DFT results

r2SCAN ΔSCF on r2SCAN+rVV10 geometries predicts that a surface Ga atom (bonded to 3 O, and to W of the adsorbate; 1.8 Å below the adsorbate-free surface's top heavy atom) beside intact adsorbed W(CO)6 on bare amorphous InGaZnO4 (coverage 0.86 per nm²) (remark: its lab check passed, but had no case like this; one small patch, and a learned potential made the glass; a bond of the surface opens) has a Ga 2p3/2 binding energy shift relative to the substrate peak of -0.01 eV, a Ga 2p3/2 XPS shift due to initial-state effects, measured from the substrate's own peak of 0.43 eV and a ΔBE_final(Ga 2p3/2) vs. substrate peak of -0.44 eV.